Calculations on an In atom (bonded to 5 O; 3.51 Å from the defect) at interstitial H (charge +1; as a hydroxyl; nearest metals In at 2.6 Å, In at 2.7 Å, In at 2.8 Å, Ga at 2.9 Å and In at 3.5 Å) in amorphous In-Ga oxide (In:Ga = 3:1) with LAK on r²SCAN geometries (remark: such values missed their lab check, which had only other elements; a learned potential made the glass) yield a ¹¹⁵In nuclear quadrupole coupling constant (C_Q) of -234 MHz.
With HSE06 on r²SCAN geometries, we obtain for a Ga atom (bonded to 4 O; 3.37 Å from the defect) at an O vacancy holding two H (charge +2; as one H on metal and a hydroxyl; the missing O was bonded to 2 In, 1 Ga and 1 Zn; nearest metals Ga at 1.8 Å, In at 2.2 Å, Zn at 2.5 Å, In at 2.5 Å and In at 3.6 Å) in amorphous phase of In-Ga-Zn-O with 2:3:1 cation stoichiometry (remark: such values missed their lab check; a learned potential made the glass) a ⁷¹Ga quadrupolar coupling constant C_Q of 12.6 MHz.
Calculations on the aqueous cleavage of the B-O bond of B(OH)2-OSi(OH)3 (a cluster model of borosilicate glass) by HF with acetic acid (associative route in 1 M pre-associated etchant with 3 extra explicit solvent waters) with r²SCAN-D4/SMD//B3LYP-D4 (remark: this method missed its lab check; the change with temperature is unreliable) yield a per-bond log10 TST rate (rate in s⁻¹) for 1 M preassociated etchant at T = 80 °C of 6.4.
Calculations on an N atom (in C6H18N3Sn; bonded to 2 C and Sn, and to Ru of the surface; one of 2 alike) of reacted Sn(NMe2)4 (split into C6H18N3Sn (on Ru) and C2H6N (on Ru)) on bare Ru(0001) (coverage 0.99 per nm²) with RPBE ΔSCF on r²SCAN+rVV10 geometries (remark: its lab check passed, but had no case like this; other products may be lower) yield a N 1s core-electron binding energy (CEBE) from E_F on a scale anchored to one measured line of 398.41 eV.
With rev-vdW-DF2, we obtain for monolayer PtSe2 on monolayer HfSe2 in antiparallel AbC AcB stacking (bottom-up stacking notation, uppercase anions, strained into a commensurate 1×1 cell) (remark: not checked against measurements) a VBM relative to the vacuum level above of -5.689 eV and an E_C − E_vac,top of -5.241 eV.
With PBEsol, we obtain for zinc- and titanium-codoped wurtzite AlN, with 4.17% and 4.17% of cation sites occupied, respectively (zero stress, one Al44Zn2Ti2N48 special quasirandom structure (SQS)) a static dielectric constant in the c-plane, strain-clamped of 8.75 and an ε_zz (static, z ∥ c) at constant strain of 10.63.
With PBEsol (partly with r²SCAN force constants) + T-matrix and Boltzmann transport, we obtain for tin incorporated on the carbon sublattice in 4H-carborundum (4H phase, C h site, +1 charge state with 1 unpaired electron, 1×10²⁰ defects per cm³, without scattering by free carriers, at 300 K in the relaxation time approximation) (remark: the same calculation in r2SCAN missed its lab check on dopants that give free carriers; the defect's scattering is probably a little low; leaves out scattering by the defect's spin or reorientation; rough, as its electronic state depends on the k-points; sensitive to a small gap between the defect's levels) a phonon frequency at 50% cumulative lattice thermal conductivity of 2.5 THz and a MFP below which phonons contribute 50% of the lattice thermal conductivity of 560 nm.
With r²SCAN+rVV10, we obtain for a free-standing (100) film of 3 cation layers cut from cubic (fluorite, Fm-3m) CeO2 (bare) (remark: not checked against measurements; the k-mesh can miss a band edge) a depth of the bulk conduction band minimum below the mean vacuum level of the two faces of 5.29 eV.
With scalar-relativistic ωB97M-V, we obtain for the C–Ne pair (neutral atoms, isolated) (lowest state found, referenced to the free atoms) (remark: not checked against measurements) a potential energy of interaction with the atoms 0.7 Å apart of 53.80 eV, a potential energy of interaction with the atoms 0.8 Å apart of 30.91 eV, a potential energy of interaction with the atoms 0.9 Å apart of 18.41 eV, a potential energy of interaction with the atoms 1 Å apart of 11.44 eV, a potential energy of interaction with the atoms 1.1 Å apart of 7.435 eV and a potential energy of interaction with the atoms 1.2 Å apart of 5.022 eV.
Calculations on gaseous PdCpF (name: (cyclopentadienyl)fluoropalladium) with ωB97M-V without VV10//ωB97X-D3(BJ) (remark: a ground state's spin is unsure) yield a dipole moment of 5.36 D.
With HSE06, we obtain for a Si atom (bonded to 1 O at 1.63 Å and 2 Si at 2.31 Å; 0.0 Å from the defect's centre; 0.8 Å into the Si from the interface) at a Si dangling bond (backed by two Si and one O) (charge 0; spin moment 1 μB; 0.8 Å into the Si from the interface) in a stack of SiO2/Si(001) interface at a compressive biaxial strain of 1.5% (remark: one small model of the interface) a ground-state IAO charge of Si of 0.55 e.
With r²SCAN+rVV10, we obtain for the reaction O-Mo(NtBu)2(NMe2)* + H2O + H2O → O-Mo(NtBu)2(OH)* + HNMe2 + H2O (co-reactant's ligand exchange; following O-H* + Mo(NtBu)2(NMe2)2 → O-Mo(NtBu)2(NMe2)* + HNMe2; the grafted Mo is bonded to one O of the surface) on α-cristobalite SiO2(101) surface with a single-silanol density of 4.9 nm⁻² (A = 1.63 nm² per surface cell) (remark: not checked against measurements) a coadsorption energy of the two molecules prior to reaction (negative when bound) of -0.82 eV, an energy of reaction between isolated reactants and isolated products of 0.21 eV, a ΔE_rxn from the separated reactants to the separated products, at the most favourable site found of -0.04 eV, an energy of reaction from isolated reactants to adsorbed products, before any product desorbs of -1.49 eV and a combined desorption energy of both gas-phase products of 1.70 eV.
With transition-state theory on RPBE//r²SCAN+rVV10, we obtain for the etch step *HfF5 + *O + HF(g) + HF(g) → *HfF5-F + *O-H + HF(g) (HF splitting its H-F bond over HfF5 and O, with a second HF as the proton's relay) on a-HfO2 with 6.7 F/nm² (at a site where one Hf atom starts bonded to F at 1.89, F at 2.06, F at 2.09, F at 2.15, F at 2.16, O at 1.96 Å, 1.19 nm² cell) (remark: not checked against measurements; one patch of a glass that a learned potential made; one site of one small amorphous model; the barrier may be largely the molecule's release from another site; the products lie above the transition state; the surface is metastable, as it has a lower form) a log10 of the rate coefficient in s⁻¹ for crossing the activation barrier from the adsorbed state, 25 °C of 6.0, a log10 of the rate coefficient in s⁻¹ for crossing the activation barrier from the adsorbed state, 250 °C of 9.2 and a log10 of the rate coefficient in s⁻¹ for crossing the activation barrier from the adsorbed state, 600 °C of 11.0.
Calculations on the gas-phase dissociative ionization e⁻ + Mn(allyl)2 → Mn(allyl)⁺ + allyl + 2 e⁻ with r²SCAN-D4//ωB97X-D3(BJ) (remark: not checked against measurements; a ground state's spin is unsure) yield a reaction threshold energy from thermochemistry at 0 K of 9.04 eV.
With r²SCAN+rVV10, we obtain for (Mg_Al, O_N) defect pair at the 180° domain wall parallel to (11-20) in hexagonal wurtzite AlN (migration of an armchair inversion boundary held planar, one defect pair per 107 Å² of wall, overall charge 0, nonpolar parent-cell positions (0.333, 0.667, 0) and (0.333, 0.667, -0.5)) (remark: not checked against measurements) an E_a for the wall step through the defect, easier direction of 1.621 eV, a domain-wall step barrier through the defect, harder direction of 1.910 eV, an overall energy barrier for the domain wall to pass the defect, easier direction of 2.122 eV, a largest overall uphill energy for the domain wall to get past the defect, harder of the two directions of 2.629 eV and a DW migration barrier, defect-free, same wall area of 2.042 eV.
Calculations on the gas-phase dissociative electron attachment e⁻ + MgHEt → MgEt + H⁻ with PBE0-D3(BJ)//ωB97X-D3(BJ) (remark: not checked against measurements) yield a reaction threshold energy from thermochemistry at 0 K of 2.13 eV.